DFT results

[HSE06 hybrid DFT] HfO2 (hafnium dioxide) [#29], phosphorus replacing oxygen (PO), substitutional site 4a, first coordination shell 3 × Hf and 1 × O, average site-to-neighbour distance 2.21 Å: distance from the P atom to its nearest neighbour, O (charge +7) = 1.66 Å, displacement of the P atom from the lattice site (charge +7) = 1.72 Å, distance from the P atom to its nearest neighbour, O (charge +3) = 1.65 Å, displacement of the P atom from the lattice site (charge +3) = 1.14 Å, distance from the P atom to its nearest neighbour, O (charge +1) = 1.74 Å, displacement of the P atom from the lattice site (charge +1) = 0.71 Å
[r2SCAN meta-GGA] amorphous In-Ga oxide (In:Ga = 3:1), O atom (neighbours Ga at 1.98 Å (which has 4 O), In at 2.18 Å (5 O), In at 2.27 Å (4 O), In at 2.53 Å (6 O); 2.58 Å from the defect) at an O vacancy holding one H (charge +1; as H on metal; the missing O was bonded to 1 In and 2 Ga; nearest metals Ga at 2.1 Å, In at 2.3 Å, Ga at 2.7 Å, Ga at 3.3 Å and In at 3.5 Å) (remark: not checked against measurements; a learned potential made the glass; without the cell's charged background, about 0.2 eV higher per unit of positive charge; with the core hole its sign may differ): initial-state O 1s binding-energy shift (relative to its element's mean in the defect-free film) = 0.07 eV, initial-state O 1s binding-energy shift (relative to the same atom without the defect) = 0.32 eV
[LC-ωPBE-D3(BJ)/SMD//B3LYP-D4] the aqueous oxidation of the Si-H bond of Si(OSiH3)(SiH3)(OH)-H (a cluster model of silicon with oxygen) by H2O2, 3 further explicit waters, etchant at 1 mol/L, an alternative to the lowest path found, multistep oxidation (remark: this method missed its lab check): Gibbs energy barrier at 25 °C (largest rise from the reactants or any minimum reached first) = 148.1 kJ/mol
[optB88-vdW//rev-vdW-DF2] elementary step *IrF6 + *SiI3 → *IrF5 + *SiFI3 on the Si-terminated (011) surface of IrSi (b < a < c setting) (remark: this method puts whole depositions too far uphill): reaction energy (each species adsorbed separately) = -1.01 eV